crystal & symmetry & method & result \\
\hline
NaH2I & P2_1/m & LDA & wavenumber of the lowest-lying optical phonon at the Brillouin zone centre (negative if imaginary) -176.9 cm-1 \\
Mn2C & P6_3/mmc & LDA & electronic density of states near the Fermi level (within about 0.2 eV) 0.507 states/eV per atom \\